r2SCAN gives RhSr [I4<sub>1</sub>/amd, #141] (remark: the magnetic order is undecided) a net spin moment of 0.12 μB/atom.
r2SCAN gives Zn3BeO4 [I-42m] a net spin moment of 0.00 μB/atom.
r2SCAN predicts that Fe5NiAl4 [R3m] has a net spin moment of 0.00 μB/atom.
r2SCAN gives BaLiP [P6<sub>3</sub>/mmc, #194] a net spin moment of 0.00 μB/atom.
r2SCAN gives C<sub>3</sub>N<sub>3</sub>Ta<sub>5</sub> [P-31m, #162] a net spin moment of 0.00 μB/atom.
r2SCAN+U predicts that Ba<sub>6</sub>HfMnMo<sub>2</sub>O<sub>18</sub>Zn<sub>2</sub> [Immm, #71] has a net spin moment of 0.00 μB/atom.
PBEsol gives Ba<sub>4</sub>Cs<sub>2</sub>Ge<sub>6</sub>Hf<sub>2</sub>N<sub>17</sub>Sc<sub>20</sub> [I4/mmm, #139] a net spin moment of 0.00 μB/atom.
r2SCAN gives C<sub>3</sub>O<sub>9</sub>Sc<sub>2</sub> [R32, #155] a net spin moment of 0.00 μB/atom.
HSE06+D3 predicts that Au<sub>4</sub>BrF<sub>47</sub>P<sub>8</sub>Sb<sub>4</sub> [P1, #1] has a net spin moment of 0.00 μB/atom.
r2SCAN gives AlIrW [F-43m, #216] a net spin moment of 0.00 μB/atom.
r2SCAN predicts that Mg4NbRh4Ga [R-3m] has a net spin moment of 0.00 μB/atom.
r2SCAN+D4 predicts that AsHO<sub>3</sub> [P-1, #2] has a net spin moment of 0.00 μB/atom.
r2SCAN gives LuTi4C2O4 [P2/m] a net spin moment of 0.00 μB/atom.
r2SCAN gives Cu2NiGe [P4/mmm] a net spin moment of 0.00 μB/atom.
HSE06 gives As<sub>4</sub>Ga<sub>4</sub>HgS [R3m, #160] a net spin moment of 0.00 μB/atom.
r2SCAN predicts that beta-tin Ge has a net spin moment of 0.00 μB/atom.
r2SCAN gives HgZnGe2O6 [C2/c] a net spin moment of 0.00 μB/atom.
r2SCAN+rVV10 predicts that CsMgAs [P4/nmm] has a net spin moment of 0.00 μB/atom.
r2SCAN gives Bi<sub>7</sub>CaTe<sub>24</sub>Y<sub>8</sub> [R3m, #160] a net spin moment of 0.00 μB/atom.
r2SCAN+rVV10 gives BiLaO<sub>2</sub>Te [I4mm, #107] a net spin moment of 0.00 μB/atom.
r2SCAN predicts that Au<sub>4</sub>Zn [C2/m, #12] has a net spin moment of 0.00 μB/atom.
r2SCAN predicts that CuNi<sub>6</sub>Rh [Fm-3m, #225] has a net spin moment of 0.63 μB/atom.
r2SCAN+rVV10 gives LiO<sub>2</sub>Tl [I4<sub>1</sub>/amd, #141] a net spin moment of 0.00 μB/atom.
r2SCAN predicts that Mo<sub>3</sub>Se<sub>10</sub>Te<sub>2</sub>V<sub>3</sub> [P31m, #157] (remark: the magnetic order is undecided) has a net spin moment of 0.18 μB/atom.
r2SCAN predicts that C<sub>9</sub>NaNb<sub>2</sub>Ta<sub>7</sub> [P4/mmm, #123] has a net spin moment of 0.00 μB/atom.
r2SCAN+U predicts that BaNiO₂ [Cmcm] has a net spin moment of 0.00 μB/atom.
r2SCAN gives CInTiV [P6<sub>3</sub>mc, #186] (remark: the magnetic order is undecided) a net spin moment of 0.00 μB/atom.
r2SCAN+U predicts that Cu3Ge2Nb2O12 [C2/m] has a net spin moment of 0.00 μB/atom.
HSE06 gives CaGa<sub>3</sub>LaOS<sub>6</sub> [P2<sub>1</sub>, #4] a net spin moment of 0.00 μB/atom.
r2SCAN+rVV10 gives Ag<sub>2</sub>Ga<sub>2</sub>S<sub>3</sub>Se [C2, #5] a net spin moment of 0.00 μB/atom.
r2SCAN+rVV10 predicts that Bi<sub>4</sub>InTe<sub>7</sub> [P-3m1, #164] has a net spin moment of 0.00 μB/atom.
r2SCAN gives AgCl<sub>4</sub>HK<sub>6</sub>O<sub>12</sub>Pt<sub>2</sub>S<sub>4</sub> [P1, #1] a net spin moment of 0.00 μB/atom.